First-principles data

SiF₃N(CH₃)₂(ads) → N(CH₃)₂(ads) + SiF₃(ads) on hexagonal MoSi₂(101̄1) (Si termination); r2SCAN+rVV10//rev-vdW-DF2 (remark: the same calculation in rev-vdW-DF2 missed its lab check; the saddle is mainly another motion than the bond's breaking); barrier height from the adsorbed reactant to the transition state: 0.46 eV; apparent activation energy relative to the gas-phase reactant: -0.09 eV
breakdown of CHNH₂ already adsorbed on molybdenum (110) into NH₂* and CH*; optB88-vdW//rev-vdW-DF2 (remark: the same calculation in rev-vdW-DF2 missed its lab check); barrier height from the adsorbed reactant to the transition state: 0.59 eV
alpha-quartz SiO2 (P3221), interstitial B, charge +2, spin 1/2, about C1 symmetry, nucleus: Si with 4 O at 1.56 to 1.71 Å and 1 B at 2.33 Å, 2.33 Å from the atom with the most spin; PBEsol on HSE06 geometries (remark: this charge is never the stable one; the isotropic part lacks core polarization); ²⁹Si Fermi contact term: -16.6 MHz; silicon-29 dipolar hyperfine coupling constant (A∥ − A_iso)/2: -0.48 MHz
pristine a-InGaZnO₄ after adsorption of 6.9 H/nm², reaction H(g) → H(surface), lateral cell area of 1.16 nm²; r2SCAN+rVV10 (remark: not checked against measurements; a rebuilt layer, which a real surface needn't reach; one patch of a glass that a learned potential made); mean energy change of the reaction on going from zero to this coverage: -2.86 eV
fcc La (Fm-3m), r2SCAN structure; DFT (PBEsol) (remark: the structure isn't fully relaxed; the lattice has imaginary phonons at 295 K in one or more functionals); ballistic conductance per unit area across the (001) plane: 0.945 ×10¹⁵ S/m²; ballistic conductance per unit area across the (110) plane: 0.925 ×10¹⁵ S/m²; ballistic conductance per unit area across the (111) plane: 0.938 ×10¹⁵ S/m²
a-InGaZnO (In:Ga:Zn = 10:1:1), O atom (bonded to 4 In; 2.80 Å from the defect) at an O vacancy (charge 0; the missing O was bonded to 3 In; nearest metals In at 1.5 Å, In at 1.9 Å, In at 2.6 Å, In at 3.0 Å and In at 3.5 Å); HSE06 on r2SCAN geometries (remark: such values missed their lab check; a learned potential made the glass); oxygen-17 quadrupolar coupling C_Q: 1.50 MHz
the aqueous cleavage of the Si-H bond of Si(OSiH3)3-H (a cluster model of silicon's native oxide) by water (helped by NH3), 3 further explicit waters, etchant at 1 mol/L, associative path; LC-ωPBE-D3(BJ)/SMD//B3LYP-D4 (remark: this method missed its lab check; the change with temperature is unreliable); log₁₀(k_TST/s⁻¹) per bond (80 °C, [etchant] = 1 M): -1.1
scission of chemisorbed RuH(PF₃)₂ into adsorbed Ru(PF₃)₂ and adsorbed H on CsCl-type RuSi(110) with Ru/Si termination; optB88-vdW//rev-vdW-DF2 (remark: the same calculation in rev-vdW-DF2 missed its lab check); barrier height from the adsorbed reactant to the transition state: 0.61 eV
gaseous HfClBr3, name: tribromochlorohafnium; CCSD(T)//ωB97X-D3(BJ) (remark: not checked against measurements); vertical ionization potential: 10.95 eV; adiabatic ionisation potential (AIP): 10.59 eV; EA (vertical): 0.69 eV; adiabatic EA: 1.27 eV; anion VDE: 2.16 eV
reaction Ru(cymene)(chd)* → Ru(cyclo[C(CH(CH3)2)CHCHC(CH2)CHCH])(chd)* + H* on Ru(0001) precovered with 3.8 NH per nm², 1.59 nm² cell, chd: 1,3-cyclohexadiene, cymene: p-cymene; optB88-vdW//rev-vdW-DF2 (remark: the same calculation in rev-vdW-DF2 missed its lab check on clean surfaces' barriers); barrier height from the adsorbed reactant to the transition state: 0.74 eV
non-crystalline TiO₂ with 4.1 surface OH groups per square nanometer, reaction O-H* + MoCl5 → O-MoCl4* + HCl at a full inhibitor layer of (dimethylamino)trimethylsilane (bound by SiMe3(NMe2) + H* → SiC3H9* + C2H7N; 3.4 per nm²), less one molecule per cell,, supercell area 1.46 nm², p_gas = 10 Pa; transition-state theory on HSE06-D3(BJ)//r2SCAN+rVV10 (remark: not checked against measurements; one patch of a glass that a learned potential made; with estimated vibrations); log10(k/s⁻¹) from the adsorbed state at 400 °C: 7.1
Mo-substitutional Zr in freestanding ML 2H-MoTe₂; HSE06 hybrid DFT (remark: a lower bound, as the guest's own compounds aren't counted; not checked against measurements); E_form (neutral, Mo-rich, hcp Zr reservoir): -1.03 eV; E_form (neutral, Te-rich, hcp Zr reservoir): -2.03 eV